Computed values

HfO$_2$ (amorphous, bare surface), reaction [C6H5N]H* + Ru(EtCp)2 → [C6H5N]Ru(EtCp)* + EtCpH (Ru(EtCp)2 = bis(ethylcyclopentadienyl)ruthenium) at a full inhibitor layer of aniline (bound by aniline → C6H6N* + H*; 1.7 per nm²), 1.19 nm² cell, gas at 10 Pa / transition-state theory on rev-vdW-DF2//r2SCAN+rVV10 (remark: not checked against measurements; crowded by its periodic images; one patch of a glass that a learned potential made; with estimated vibrations) / Arrhenius activation energy of the reaction from the adsorbed state (250 °C) 3.18 eV / log10 of the rate constant of the reaction from the adsorbed state in s⁻¹ (250 °C) -16.7